DFT results

crystal	space group	system	method	remark	B0 [GPa]	lab value
tetragonal W₇Re	P4̄m2	-	PET-MAD-S 1.6 (machine-learned potential)	-	251	-
Janus SnSSe	P3m1	-	PET-OMat-S+D3(BJ) (machine-learned potential)	-	36	-
cubic CsRbZrI₆	F4̄3m	-	PBE	-	8	-
orthorhombic TaWMo₂As₄	Pmm2	-	PET-MAD-S 1.6 (machine-learned potential)	-	179	-
BeMgO2	P3m1	-	SevenNet-0 (machine-learned potential)	-	136	-
trigonal MgCd₂O₃	P3m1	-	CHGNet 0.3.0 (machine-learned potential)	-	88	-
tetragonal CoNi₂Cu	I4̄m2	-	EAM (force field)	-	168	-
tetragonal CaTl₂Sn	P4/mmm	-	PET-OMAD-S (machine-learned potential)	-	41	-
NaNiFeAs2	I-4m2	-	PET-OMat-S (machine-learned potential)	-	49	-
rhombohedral TaVC₂	R3̄m	-	PET-OMat-S (machine-learned potential)	-	285	-
sulvanite copper niobium sulfide	P4̄3m	-	r2SCAN	-	42	-
cubic ordered LuSe₀.₇₅S₀.₂₅	Pm3̄m	-	PBE	-	88	-
cubic Rh₂P (dirhodium phosphide)	Fm3̄m	-	r2SCAN	-	245	-
tetragonal BaPd₂CTe	P4mm	-	PET-MAD-S 1.6 (machine-learned potential)	-	64	-
galena (PbS)	Fm-3m	started as Pmmn	PBEsol	-	60	bulk modulus 62.8 GPa (rocksalt (B1))
tetragonal Ba₃In₂O₅Cl₂	I4/mmm	-	PBEsol	-	73	-
CsCl-type ScAg	-	-	r2SCAN	-	89	-
rhombohedral ordered Ta₀.₇₅Nb₀.₂₅Co₂	R3m	-	PET-OMat-S (machine-learned potential)	-	212	-
orthorhombic SrMgO₂	Pnma	-	MACE-MPA-0 (machine-learned potential)	-	78	-
cubic Co₆MnO₈	Fm3̄m	-	PET-OMat-S (machine-learned potential)	not the ground state	145	-
InB2P3	R3	-	PET-MAD-S 1.6 (machine-learned potential)	-	92	-
face-centered cubic platinum	-	-	PBEsol	-	290	bulk modulus 280 GPa (isothermal)
1T-zirconium diselenide	P3̄m1	lattice parameters set to SnSe₂ values	PBE+D3(BJ)	-	29	-
rhombohedral Fe₂Co₂Ni	R3m	-	MACE-MPA-0 (machine-learned potential)	-	158	-